Within DFT (LDA), a neutral hafnium-site vacancy in Hf<sub>2</sub>IrAl<sub>3</sub> (space group R-3m) (periodic cell with 24 atoms) is found to have a density of electronic states g(E) within roughly 0.4 eV on either side of the Fermi level of 0.651 states/eV per atom. Within DFT-PBEsol, a chlorine dopant on a carbon site (site 2 of 5) in silicon carbide (space group P3m1) (1 out of 20) (remark: doubtful: the cell, or its vacuum, may be too small for this result) is found to have a computed largest spacing between adjacent energy levels near the Fermi level of 0.939 eV and a computed HOMO-LUMO energy gap ΔE<sub>HL</sub> of 0.000 eV. In experiments on undoped SiC (phase not stated), the band gap is 2.3 eV (298 K, one of two polymorphs). Within PET-MAD-S 1.6 (machine-learned potential), an indium dopant on a gallium site in Be<sub>2</sub>CuGaTe<sub>4</sub> (space group I-42m) (1 out of 4) is found to have an energy of substitution of 0.1 eV. Within DFT-r2SCAN, a sheet of VMn<sub>3</sub>Te<sub>8</sub> (space group R-3m) (1 ML) is found to have a computed E<sub>gap</sub> of 0.0 eV. rock-salt strontium polonide was studied in DFT-r2SCAN, where its incompressibility equals 31 GPa. A boron dopant on a carbon site in magnesium cyanamide (space group I-42d) (1 out of 8) was studied in DFT-r2SCAN, where its energy of substitution equals 1.0 eV. Within DFT-r2SCAN, Y6Ni6Al2Ga (space group Immm) is found to have a mass density of 6.020 g cm⁻³, a mean nearest-neighbour distance of 2.648 Å, a cell parameter a of 5.365 Å, a b of 8.294 Å, a c lattice constant of 12.51 Å and an avg. distance from Ga to its 4 NNs of 2.546 Å. Within DFT-HSE06, the (001) facet of TaNbN (space group P2<sub>1</sub>/m) (slab thickness = 10.8 Å) is found to have a density of electronic states g(E) within roughly 0.2 eV on either side of the Fermi level of 0.478 states/eV per atom.